At the PBE+D3 level, a freestanding sheet of BiSb5Se6Te3 (remark: doubtful: it includes the strain energy of another functional's geometry) shows a mixing energy relative to isostructural Bi2Se2Te and Sb2Se2Te sheets of -0.644 meV atom⁻¹.